{"compound": "C-type Y₂O₃", "system": "interstitial fluorine (Fᵢ) diffusion, path: the lowest for long-range travel, charge -1", "method": "HSE06", "remark": "a rival form or path lies close; not checked against measurements", "lowest eigenvalue of the saddle-point elastic dipole tensor relative to the orientation-averaged ground state (positive for lattice expansion) [eV]": -2.2, "second-largest eigenvalue of the migration dipole tensor P_sad − ⟨Pgs⟩, ground state averaged over its orientations, positive sign for dilation [eV]": 2.3, "ΔP_max, largest principal elastic dipole of the transition state after subtracting the orientation-averaged ground-state dipole (positive for dilatation of the crystal) [eV]": 7.3}
{"compound": "zinc blende Al0.83Sc0.17N with Y on 2.08% of the cation sites", "system": "stress-free, one quasi-random Al39Sc8YN48 cell", "method": "r2SCAN+rVV10", "V per cation [Å3]": 22.27}
{"compound": "SrPt2As2", "space_group": "P21/c", "system": "r2SCAN structure, axes b < c < a", "method": "r2SCAN + spin-orbit coupling", "resistivity × mean free path (constant MFP, based on direction-averaged conductivity) [×10⁻¹⁶ Ω m²]": 25.2}
{"compound": "bare alpha-Al₂O₃ (0001)", "system": "surface Al atom (bonded to 3 O and H; 0.4 Å above the adsorbate-free surface's top heavy atom) beside intact adsorbed SiHCl3, coverage = 0.73/nm2", "method": "HSE06 ΔSCF on r2SCAN+rVV10 geometries", "remark": "its lab check passed, but had no case like this; its calibration, in a metal, may not carry over; at best metastable, as a reacted form is lower; a bond of the surface opens", "Al 2p3/2 BE (vs. E_vac of the adsorbate-free surface, one-point calibration to experiment) [eV]": 78.98}
{"compound": "gas-phase reaction BHI2 → BI2 + H", "method": "rev-vdW-DF2//PBE0-D3(BJ)", "remark": "not checked against measurements", "enthalpy of reaction at 298 K [kJ mol⁻¹]": 413.3}
{"compound": "Si–N bond cleavage by F⁻ in the silicon nitride cluster model SiH(OH)₂-NHSiH₃ in aqueous solution", "system": "with 3 extra explicit water molecules and 1 M etchant, via an associative route", "method": "PBE0-D3(BJ)/SMD//B3LYP-D4", "remark": "this method missed its lab check", "free energy of the pre-reaction complex with respect to the isolated reactants at 25 °C [kJ mol⁻¹]": 14.5, "Gibbs free energy of the first transition state (Si-F bond formation) relative to the separated reactants at 25 °C [kJ mol⁻¹]": 38.5, "relative Gibbs energy of intermediate 1 (adduct, 25 °C, separated reactants = 0) [kJ mol⁻¹]": 32.5, "Gibbs free energy of the second transition state (H transfer) relative to the separated reactants at 25 °C [kJ mol⁻¹]": 57.8, "ΔG(separated reactants → adduct Int2) at 25 °C [kJ mol⁻¹]": 50.7, "ΔG of the product complex vs. separated reactants (25 °C) [kJ mol⁻¹]": -0.4}
{"compound": "surface decomposition of AlBr₂I* to AlBrI* + Br* on the Al termination of Al₃Ta(110)", "method": "RPBE//rev-vdW-DF2", "activation barrier relative to the adsorbed reactant [eV]": 0.29, "transition-state energy referenced to the vapor-phase reactant [eV]": -1.24}
{"compound": "metal-insulator-metal stack (monoclinic HfO₂(001), Ti₃AlC(001) electrodes)", "system": "Hf atom (bonded to 5 O at 1.98 to 2.25 Å; 2.7 Å into the monoclinic HfO2(001) from the electrode's outer plane) in a stack", "method": "LAK ΔSCF on r2SCAN geometries", "remark": "atoms' shifts narrowly missed their lab check; one small model of the interface; the stack's own moments are left out; a final state screened by an electron from the metal, up to 1 eV under the poorly screened one; the oxide's binding energies are probably too high", "Hf 4f binding energy relative to gas-phase HfF₄ (solid referenced to the Fermi level, gas to the vacuum level) [eV]": -9.04}
{"compound": "an interstitial N2 molecule in amorphous In-Ga-Zn oxide (In:Ga:Zn = 3:1:2)", "system": "at a site beside a void where it rests at charge 0 as an N2 molecule, with N bonded to no metal, and N bonded to no metal, Fermi level at the conduction band minimum, against N2 gas", "method": "r2SCAN", "remark": "a learned potential made the glass; not checked against measurements; without dispersion; one site in one model", "E_form, charge state 0 [eV]": 0.56}
{"compound": "first TS in the aqueous-phase, H₃PO₄-promoted hydrolysis of the Si-N bond of silicon nitride modeled as the cluster Si(OH)₂F-NHSiH₃", "system": "3 further explicit waters, etchant at 1 mol/L, associative path; at this point: Si-O forms", "method": "B3LYP-D4/C-PCM", "r(Si–N_leaving) [Å]": 1.702, "absolute value of the imaginary frequency [cm-1]": 122, "forming Si–O bond distance [Å]": 2.383, "angle between the forming bond and the leaving-group bond [degrees]": 81}
{"compound": "atomic Cl adsorbed on Si-terminated C54-TiSi2(111) precovered with 17.6 Ti per nm²", "system": "in-plane cell area 1.36 nm²", "method": "rev-vdW-DF2", "remark": "the program warned about an electronic state", "d_min(Cl–Ti), adsorbate Cl to surface Ti [Å]": 2.43}
{"compound": "gas-phase reaction CoCp(vtms)(CO) → CoCp(vtms) + CO", "system": "vtms: vinyltrimethylsilane", "method": "a collision-limit estimate on ωB97M-V//PBE0-D3(BJ)", "remark": "not checked against measurements; the functionals disagree widely", "upper bound on log10(k∞/s⁻¹) at 200 °C": 11.0, "upper bound on log10(k∞/s⁻¹) at 300 °C": 12.5}
{"compound": "phosphosilicate glass (PSG) with P:Si = 1:8 (Si₃₂P₄O₇₄ model)", "system": "reaction P-O + NH3 → P-NH2 + H-O of one molecule with one P-O bond, single site chosen for a low-energy product: bond length 1.58 Å, P under attack bound to 4 O, departing O bound to 1 P and 1 Si with a bond angle of 147°", "method": "r2SCAN on r2SCAN+rVV10 geometries", "remark": "barely checked against measurements; the glass is a bond-switching model; probably about 0.2 eV too low, to judge by coupled cluster on molecules; the highest of 2 saddles; the H passes by way of another atom; a higher saddle may lie on the way", "E(TS) − E(free molecule) − E(empty glass) [eV]": 1.36}
{"compound": "4H-SiC", "space_group": "#186", "system": "vacancy on the carbon sublattice (V_C), 4H polytype, charge +1, spin 1/2, on the quasi-cubic site of C, about Cs symmetry, nucleus: Si with 3 C at 1.85 to 1.90 Å, with the most spin", "method": "HSE06", "net spin within the atom's Voronoi cell [electrons]": 0.189, "net s-electron spin within the atom's projector augmented-wave sphere [electrons]": 0.017, "site-projected net spin of p character (PAW sphere) [electrons]": 0.060, "d-projected spin magnetization within the atom's PAW sphere [electrons]": 0.007}
{"compound": "the gas-phase reaction IrCp(cod) + NH3 → Ir(NH2)(cod) + CpH", "system": "cod: 1,5-cyclooctadiene", "method": "ωB97M-V", "remark": "not checked against measurements; the saddle lies below the separated products; the barrier from the reactants' complex may be much higher", "single-step enthalpy of the transition state relative to separated reactants at 298 K [kJ mol⁻¹]": 150.4, "Gibbs free energy of activation at 298 K and 1 bar (one step, relative to separated reactants) [kJ mol⁻¹]": 200, "Gibbs free energy of activation at 500 K and 1 bar (one step, relative to separated reactants) [kJ mol⁻¹]": 233, "Gibbs free energy of activation at 700 K and 1 bar (one step, relative to separated reactants) [kJ mol⁻¹]": 267, "entropy of activation at 298 K and 1 bar (elementary step, from separated reactants) [J/(mol K)]": -166}
{"compound": "low-density amorphous InGaZnO₄ (5.53 g/cm³)", "system": "H atom (neighbours Ga at 1.68 Å (which has 3 O), In at 1.92 Å (4 O); nearest O at 2.67 and 2.71 Å) at an O vacancy holding one H (charge 0; as H on metal; the missing O was bonded to 3 In and 1 Ga; nearest metals In at 1.9 Å, Zn at 2.1 Å, In at 2.3 Å, Ga at 3.0 Å and Ga at 3.5 Å)", "method": "HSE06 on r2SCAN geometries", "remark": "a learned potential made the glass; this form is never the stable one in HSE06", "s-channel spin population in the atom's projector augmented-wave sphere [electrons]": 0.002}
{"compound": "molecular O₂ at an interstitial site in a-Ga-Zn-O (Ga:Zn atomic ratio 1:5)", "system": "site bordering a void, molecular O₂ with S = 1 for q = 0, O–Zn bond length 2.49 Å, other O without metal bonds", "method": "HSE06 (relaxed in HSE06)", "remark": "a learned potential made the glass; not checked against measurements, and a related check on crystals missed; one site in one model", "(0/2-) defect level below the bottom of the conduction band [eV]": 0.52, "(0/1-) defect level below the bottom of the conduction band [eV]": 0.56, "(1-/2-) defect level below the bottom of the conduction band [eV]": 0.48}
{"compound": "CH2OH adsorbed on Mo(110) precovered with 2.3 (Cp) per nm²", "system": "1.75 nm² cell", "method": "rev-vdW-DF2", "remark": "this method missed its lab check on clean surfaces", "formation energy referenced to gas-phase CH₄, H₂O and H₂ [eV]": 0.63}
{"compound": "F_O defect in a-Ga-Zn-O (Ga/Zn = 1/2)", "system": "O site with d(O–Ga) = 1.92 Å and d(O–Zn) = 1.96, 1.99, 2.09 Å in the defect-free cell", "method": "DD-PBE0", "remark": "a learned potential made the glass; not checked against measurements; one site in one model; the ion has left its site, so it's more like an interstitial near a neutral vacancy; includes a lasting rearrangement of the glass", "(1+/1-) defect level below the bottom of the conduction band [eV]": 0.35}
{"compound": "(011̄4)-oriented Ti surface", "space_group": "#194", "system": "non-reconstructed, misoriented from the (0001) plane", "method": "LDA on rescaled PBEsol geometries", "remark": "not checked against measurements", "surface energy [J/m2]": 2.33, "expt.": "Ti (Im-3m): mean surface energy = 1.7 J/m² (high temperature, near melting point)"}
{"compound": "gas-phase ion-pair formation e⁻ + Hf(SiH3)(OMe)3 → Hf(OMe)3⁺ + SiH3⁻ + e⁻", "method": "B2GP-PLYP-D3(BJ)//ωB97X-D3(BJ)", "remark": "not checked against measurements", "thermochemical threshold at 0 K [eV]": 7.61}
{"compound": "(101) surface of α-cristobalite SiO₂ with a single-silanol density of 4.9 nm⁻²", "system": "C atom (in C2F3O2; bonded to 2 O and C) of the adsorbed product of the step OH* + CF3COOH → O2CCF3* + H2O, coverage = 0.61/nm2", "method": "PBEsol ΔSCF on r2SCAN+rVV10 geometries", "remark": "not checked against measurements; the product may have lower forms; less sure, as electrons probably drifted into a level that the hole pulls down", "C 1s core-electron binding energy shift (ΔCEBE) relative to C bound to 2 O and C in an isolated CF₃COOH molecule [eV]": -0.85}
{"compound": "gaseous Ir(thd)3", "system": "thd: 2,2,6,6-tetramethyl-3,5-heptanedionato", "method": "ωB97M-V//PBE0-D3(BJ)", "ground-state multiplicity": 1}
{"compound": "aniline adsorbed on bare NiSi(010), in the setting Pnma, whose b is the shortest axis", "system": "adsorbed as the whole molecule, 0.89 per square nanometre", "method": "vdW-DF2", "remark": "not checked against measurements; the thin slab distorts; the surface is metastable, as it has a lower form", "E_ads (negative for stable adsorption) [eV]": -0.14}
{"compound": "DB_N (back bonds to two Si) near the Si(001)/SiO₂ interface (nitrided SiO₂)", "system": "2.0 Å into the a-SiO₂ layer from interface 2, EF at EV(Si), reference: H₂ molecules", "method": "HISS", "remark": "one site in one model; not checked against measurements", "ΔEf (q = 0) from the H-terminated site [eV]": 2.96, "ΔEf (q = -1) from the H-terminated site [eV]": 3.01}
{"compound": "diamond cubic Si", "system": "antimony–oxygen defect pair (Sb_Si–Oᵢ), net charge +1, C1 with pseudo-Cs symmetry", "method": "PBEsol at r2SCAN's lattice", "mean O–Si distance over 2 neighbors of the defect O atom in a 64-site cell with one k-point [Å]": 1.630}
{"compound": "polar orthorhombic Hf₀.₅Zr₀.₅O₂ (space group 29) with a cation-site Ce fraction of 6.25%", "system": "(111) film with εxx = εyy = -2% in the film plane, one quasirandom Hf₁₅Zr₁₅Ce₂O₆₄ supercell, monodomain, index 1 for the long axis, index 3 for the polarization direction relative to fluorite", "method": "r2SCAN+rVV10", "remark": "not checked against measurements", "second-order elastic constant C11 [GPa]": 423, "second-order elastic constant C22 [GPa]": 410, "second-order elastic constant C33 [GPa]": 389, "second-order elastic constant C23 [GPa]": 143, "second-order elastic constant C13 [GPa]": 139, "second-order elastic constant C12 [GPa]": 179}
{"compound": "an O vacancy holding one H in amorphous Ga-Zn oxide (Ga:Zn = 1:1)", "system": "mean over 4 sites with 1 Ga + 3 Zn around the site", "method": "HSE06", "remark": "a learned potential made the glass; not checked against measurements; leaves out levels buried in the valence band; some of its traps are shallow in r2SCAN, and may ionise in a larger cell", "Ed − EC (filled KS defect level), q = -1 [eV]": -1.41}
{"compound": "Al-site Si at the [11̄0] symmetric tilt Σ3 (111) grain boundary in CsCl-type IrAl", "system": "solute coverage of one atom per 0.62 nm²", "method": "RPBE", "remark": "not checked against measurements", "energy change on moving the solute from a substitutional site in bulk IrAl to the most stable segregation site [eV]": -0.94}
{"compound": "(111)-oriented bixbyite In₂O₃ with a bare surface", "system": "Hf atom (in Cl3Hf; bonded to 3 Cl, and to 2 O of the surface) of the adsorbed product of the step HfCl4 → HfCl3* + Cl*, coverage = 0.56/nm2", "method": "HSE06 ΔSCF on r2SCAN+rVV10 geometries", "remark": "its lab check passed, but had no case like this; its calibration, in a metal, may not carry over; the product may have lower forms; less sure for a transition metal in a compound", "Hf 4f7/2 BE (vs. E_vac of the adsorbate-free surface, one-point calibration to experiment) [eV]": 21.61}
{"compound": "an O vacancy in amorphous In-Ga-Zn oxide (In:Ga:Zn = 1:4:1)", "system": "174-atom sample no. 4", "method": "HSE06 (relaxed in HSE06)", "remark": "a learned potential made the glass; not checked against measurements", "Em (long-range, from the deepest site), q = +2 [eV]": 1.13}
{"compound": "4-formula-unit SrTiO₃ perovskite supercell with 1 La substituted for Sr and 1 N for O", "system": "minimum-energy configuration among those sampled, fully optimized, P1 symmetry, a ≤ b ≤ c in pseudocubic notation", "method": "PBEsol", "remark": "the same calculation in r2SCAN+rVV10 missed its lab check; the cell is polar, so this may be a frozen ferroelectric's response; omits the quantum motion that keeps real SrTiO3 non-polar", "wavenumber of the soft transverse optical phonon polarised along a [cm-1]": 78, "soft-mode wavenumber along b [cm-1]": 131, "frequency of the soft mode polarized along c [cm-1]": 65, "soft-mode dielectric strength normalised to the sum over all polar phonons (E ∥ a)": 0.11, "relative contribution of the soft mode to the lattice dielectric constant along b": 0.44, "Δε_soft/ε_ion along c": 0.14}